{"compound": "K6MnSe4", "space_group": "P63mc", "method": "r²SCAN+rVV10", "field gradient Vzz (Mn) [×10²¹ V/m²]": 0.21, "field gradient's asymmetry (Mn)": 0.00, "quadrupole coupling size (Mn) [MHz]": 1.70, "highest NQR line (Mn) [MHz]": 0.511}
{"compound": "monoclinic La₂Ir₂In", "space_group": "No. 15", "method": "r²SCAN", "field gradient Vzz (La) [×10²¹ V/m²]": 11.3, "field gradient's asymmetry (La)": 0.81, "quadrupole coupling size (La) [MHz]": 56.1, "highest NQR line (La) [MHz]": 11.2, "field gradient Vzz (In) [×10²¹ V/m²]": -7.25, "field gradient's asymmetry (In)": 0.53}
{"compound": "orthorhombic Ba₃Ga₂Ge₃", "space_group": "No. 63", "method": "r²SCAN", "field gradient Vzz (Ga) [×10²¹ V/m²]": 2.02, "field gradient's asymmetry (Ga)": 0.64, "quadrupole coupling size (Ga) [MHz]": 8.34, "highest NQR line (Ga) [MHz]": 4.45}
{"compound": "tetragonal SrCe₂S₄", "space_group": "No. 122", "method": "r²SCAN", "field gradient Vzz (Sr) [×10²¹ V/m²]": 2.83, "field gradient's asymmetry (Sr)": 0.00, "quadrupole coupling size (Sr) [MHz]": 20.8, "highest NQR line (Sr) [MHz]": 3.47, "field gradient Vzz (S) [×10²¹ V/m²]": 1.43, "field gradient's asymmetry (S)": 0.97}